First-principles data

## a rearranged form of fluorinated hexagonal La2O3(0001), with F, after replacing 0.8 O per nm² by 2 F each, 1.20 nm² cell
r2SCAN+rVV10 results
pre-modification mean Bader charge of surface La that becomes bonded to 1 added F: 2.20 e
Q_Bader (mean, after modification) of surface La bonded to 1 added F: 2.22 e
avg. length of intact La–F/La–O back bonds, before modification, surface La binding 1 added F: 2.450 Å
mean back-bond length after the modification step for surface lanthanum bearing 1 added F (intact bonds to fluorine and oxygen only): 2.450 Å

## initially bare rutile GeO2(110), after replacing 0.9 O per nm² by S, simulation cell with a 1.07 nm² cross-section parallel to the surface
r2SCAN+rVV10 results
remark: sensitive to the slab's thickness
pre-modification mean Bader charge of surface Ge that becomes bonded to 1 added S: 2.56 e
Q_Bader (mean, after modification) of surface Ge bonded to 1 added S: 2.34 e
mean Ge–O back-bond length before modification, for back bonds that stay intact, surface Ge bonded to 1 of the added S: 1.935 Å
average backbond length to O after the modification for surface Ge bound to 1 of the added S (intact backbonds only): 1.937 Å

## Si0.5Ge0.5(100)-(2×1), with one H on each dimer atom, after adsorbing 3.3 HCl per nm², simulation cell with a 1.23 nm² cross-section parallel to the surface
r2SCAN+rVV10 results
remark: a rebuilt layer, which a real surface needn't reach; one random arrangement of the alloy
mean Bader charge of lifted surface Si bonded to 3 Cl from the added atoms, before modification: 0.76 e

## H-passivated 4H-SiC(000-1), one H on each outermost C, after 1.0 O per nm² have been taken up, simulation cell with a 0.98 nm² cross-section parallel to the surface
r2SCAN+rVV10 results
remark: a rebuilt layer, which a real surface needn't reach; on the hexagonally stacked one of this polytype's two terraces
pre-modification mean Bader charge of surface Si that becomes bonded to 1 added O: 2.91 e
Q_Bader (mean, after modification) of surface Si bonded to 1 added O: 2.95 e
mean Si–C back-bond length before modification, for back bonds that stay intact, surface Si bonded to 1 of the added O: 1.879 Å
average backbond length to C after the modification for surface Si bound to 1 of the added O (intact backbonds only): 1.852 Å

## initially clean Al(100) after adsorption of 3.1 Br atoms per nm², simulation cell with a 1.27 nm² cross-section parallel to the surface
r2SCAN+rVV10 results
remark: a rebuilt layer, which a real surface needn't reach
mean Bader charge of lifted surface Al bonded to 1 Br from the added atoms, before modification: 0.00 e
mean length before the modification step of the back bonds to aluminum that remain intact, at a lifted surface aluminum atom bonded to 1 of the added bromine atoms: 2.821 Å
avg. d(Al–Al) of intact backbonds after modification (lifted surface Al bound to 1 added Br): 2.656 Å

## initially clean Au(111) after adsorption of 10.3 Cl atoms per nm², simulation cell with a 0.87 nm² cross-section parallel to the surface
r2SCAN+rVV10 results
remark: a rebuilt layer, which a real surface needn't reach
mean Bader charge of lifted surface Au bonded to 4 Cl from the added atoms, before modification: -0.04 e
mean Bader charge after the modification, lifted surface Au bonded to 4 Cl of the added atoms: 0.84 e

## α-quartz SiO2(0001) with 9.7 F per nm², after replacing 1.4 O per nm² by 2 F each, simulation cell with a 1.44 nm² cross-section parallel to the surface
r2SCAN+rVV10 results
pre-modification mean Bader charge of surface Si that becomes bonded to 1 added F: 3.37 e
Q_Bader (mean, after modification) of surface Si bonded to 1 added F: 3.38 e
mean Si–O back-bond length before modification, for back bonds that stay intact, surface Si bonded to 1 of the added F: 1.610 Å
average backbond length to O after the modification for surface Si bound to 1 of the added F (intact backbonds only): 1.602 Å

## originally adsorbate-free β-Si3N4(10-10) with 1.5 × 10¹⁴ N atoms/cm² each replaced by 3 Br, simulation cell with a 1.32 nm² cross-section parallel to the surface
r2SCAN+rVV10 results
remark: a rebuilt layer, which a real surface needn't reach
pre-modification mean Bader charge of surface Si that becomes bonded to 1 added Br: 3.12 e
Q_Bader (mean, after modification) of surface Si bonded to 1 added Br: 3.10 e
mean Si–N back-bond length before modification, for back bonds that stay intact, surface Si bonded to 1 of the added Br: 1.688 Å
average backbond length to N after the modification for surface Si bound to 1 of the added Br (intact backbonds only): 1.734 Å